Computed values

crystal & space group & method & remark & mixing energy relative to HfZrCoSi2 and HfZrRuSi2 in the C2/m structure [meV atom⁻¹] \\
\hline
Hf2Zr2CoRuSi4 & #8 & TPSS & doubtful: it includes the strain energy of another functional's geometry & 10.21 \\